compound	system	method	remark	Gibbs free energy increase at 25 °C between the two points that define the ωB97M-V barrier [kJ mol⁻¹]
reaction SiH2(OH)-Si(OH)3 + OH⁻ (Si-Si cleavage, aqueous, Si cluster model)	explicit solvation by 3 further H2O, 1 mol dm⁻³ etchant, by an associative mechanism	B3LYP-D4/C-PCM	this method missed its lab check	74.6
the aqueous cleavage of the Ga-O bond of Ga(OH)F(H2O)-OGa(OH)2(H2O) (a cluster model of Ga2O3) by F⁻	3 further explicit waters, etchant at 1 mol/L, a path on which the metal first binds the new group	B3LYP-D4/C-PCM	this method missed its lab check; the metal has fewer neighbors than in many solids, so may react far more easily than its film; the metal may hold too few waters; ωB97M-V's barriers on metals are below measured ones; forms with a further bridge, which can be much lower, were left out	21.9
reaction in which HCl cleaves the Zr–N bond of ZrF3-NHZr(OH)3, a model fragment of an oxidised zirconium nitride surface, in an aqueous medium	extra explicit H2O: 3, etchant: 1 mol/L, preassociated, pathway: metal binds incoming ligand first	B3LYP-D4/C-PCM	this method missed its lab check; the metal has fewer neighbors than in many solids, so may react far more easily than its film; the metal may hold too few waters; ωB97M-V's barriers on metals are below measured ones; forms with a further bridge, which can be much lower, were left out	60.7
aqueous cleavage of the Sn-O bond of Sn(OH)3-OZn(OH)(H2O)2 (a cluster model of an oxide of In, Ga, Zn or Sn, such as IGZO or ITO) by HF	3 extra explicit H2O, [etchant] = 1 M, incoming ligand coordinates to the metal first	B3LYP-D4/C-PCM	this method missed its lab check; the metal has fewer neighbors than in many solids, so may react far more easily than its film; the metal may hold too few waters; ωB97M-V's barriers on metals are below measured ones; forms with a further bridge, which can be much lower, were left out	50.8